{"formula": "orthorhombic MgZr3Zn2NiAl2", "sg": "Amm2", "xc": "r²SCAN+SOC", "volume [A^3/atom]": 17.3}
{"formula": "monoclinic Sr5MgO6", "sg": "C2/m", "xc": "DFT-PBEsol", "volume [A^3/atom]": 15.6}